Calculated properties

Formula & Symmetry & Case & Functional & Remark & Result \\
\hline
orthorhombic ordered Cs0.5Rb0.5O & Pmmm, orthorhombic & superlattice period 2 + 2 & MACE-MPA-0+D3(BJ) (machine-learned potential) & - & heat of formation -1.23 eV per atom \\
hexagonal V4C2AsP & P-6m2, hexagonal & superlattice period 1 + 1 & PET-OMAD-S (machine-learned potential) & - & heat of formation -0.72 eV per atom \\
trigonal Pd3CoS2Te2 & P3m1, trigonal & - & r²SCAN & doubtful: the average over energy may be far from the value at the Fermi level itself, and can even change the other way & electronic DOS in a window of about ±0.4 eV centered on the Fermi energy 0.599 states/eV per atom \\
GeBrI & - & free-standing 2D crystal, bilayer, 180° twist, I on top of I & WC & - & calculated bandgap 1.87 eV \\
PtTe & - & free-standing 2D crystal & rev-vdW-DF2 & - & length of lattice vector a 3.966 Å; mean distance to the closest neighbouring atom 2.633 Å; out-of-plane distance between the outermost atoms 4.057 Å \\
WTe2 & - & sheet, two layers, turned 180°, Te over W & rev-vdW-DF2 & - & length of lattice vector a 3.534 Å; mean distance to the closest neighbouring atom 2.735 Å; out-of-plane distance between the outermost atoms 10.70 Å; distance between the centres of the two layers 7.053 Å \\
hexagonal ordered Ta0.5Nb0.5C & P-6m2, hexagonal & - & GGA-PBE & - & cell volume per atom 11.6 Å³/atom \\
tetragonal ZrTaCN & P4/mmm, tetragonal & - & optB88-vdW & doubtful: it includes the strain energy of another functional's geometry & heat of formation -1.31 eV per atom \\